Calculated properties

r2SCAN predicts that CuYP2Se6 monolayer, CuInP2S6 structure type (in a form with the mobile ion in the middle plane, moved towards the other metal, on the polar form's lattice) (remark: not checked against measurements) has an energy relative to the polar form of 20.55 meV per 10-atom cell.

r2SCAN gives CuAlP2Se6 monolayer, CuInP2S6 structure type (undisplaced configuration, polar-phase lattice constants) (remark: not checked against measurements) an energy relative to the polar form of 113.18 meV per 10-atom cell.

r2SCAN predicts that AgLaP2S6 monolayer, CuInP2S6 structure type (undisplaced configuration, polar-phase lattice constants) (remark: not checked against measurements) has an energy relative to the polar form of 105.02 meV per 10-atom cell.

r2SCAN gives a CuInP2S6-type monolayer of CuBiP2Se6 (in a form with no polar shift, on its own relaxed lattice) (remark: not checked against measurements) an energy relative to the polar form of 150.92 meV per 10-atom cell.

LDA predicts that AgSbP2Se6 monolayer, CuInP2S6 structure type (undisplaced configuration, polar-phase lattice constants) (remark: not checked against measurements) has an energy relative to the polar form of 68.39 meV per 10-atom cell.

r2SCAN+rVV10 predicts that CuInP2Se6 monolayer, CuInP2S6 structure type (biaxially strained by +1%, polar distortion removed, polar-phase cell retained) (remark: not checked against measurements) has an energy relative to the polar form of 144.55 meV per 10-atom cell.